DFT results

Task: estimate the PET-OMAD-S+D3(BJ) (machine-learned potential) result for BaCaAg4S4 (C2/m) (remark: without LO-TO splitting).
Answer: top optical phonon 298 cm⁻¹

Q: What does HSE06 give for Y2CuAg (Amm2) (remark: without LO-TO splitting)?
A: The top optical phonon is 161 cm⁻¹.

Task: estimate the PBEsol result for HfMnCoRh (F-43m) (remark: without LO-TO splitting).
Answer: top optical phonon 210 cm⁻¹

Q: What does HISS give for AuAlSnS4 (I-4) (remark: without LO-TO splitting)?
A: The top optical phonon is 458 cm⁻¹.

Task: estimate the r2SCAN result for CaAgSb (P63mc) (remark: without LO-TO splitting).
Answer: top optical phonon 218 cm⁻¹

Task: estimate the PBEsol result for Rb2PdO2 (Cmc2_1) (cell parameters taken from K2PdO2) (remark: without LO-TO splitting).
Answer: top optical phonon 557 cm⁻¹

Task: estimate the PBEsol result for Pt2AgGa (I4/mmm) (remark: without LO-TO splitting).
Answer: top optical phonon 209 cm⁻¹

Task: estimate the PBEsol result for InSnSb (P63mc) (+1.2% uniaxial strain along [0001]) (remark: without LO-TO splitting).
Answer: top optical phonon 134 cm⁻¹

Task: estimate the r2SCAN result for Y2S3 (Fddd) (cell parameters taken from Sc2S3) (remark: without LO-TO splitting).
Answer: top optical phonon 410 cm⁻¹

Q: What does BEEF-vdW give for Na5PS (P4/mmm) (remark: without LO-TO splitting)?
A: The top optical phonon is 244 cm⁻¹.

Q: What does MACE-MPA-0 (machine-learned potential) give for Mg2CaBN3 (P6_3/mmc) (-1.5% biaxial strain parallel to (0001), zero out-of-plane strain) (remark: without LO-TO splitting)?
A: The top optical phonon is 1787 cm⁻¹.

Task: estimate the PBEsol result for SrB2PtO6 (R-3) (at 8 GPa) (remark: without LO-TO splitting).
Answer: top optical phonon 1306 cm⁻¹